1. S_Al at the Σ5 (210)[001] STGB of CsCl-type NiAl, preferred segregation site, areal solute density 1/0.73 nm⁻²: DFT (r2SCAN) shortest S–Ni interatomic distance involving the solute 2.22 Å, shortest S–Al interatomic distance involving the solute 2.80 Å, Bader partial charge of the S impurity atom -0.80 e, V_Voronoi of the S solute 12.9 Å^3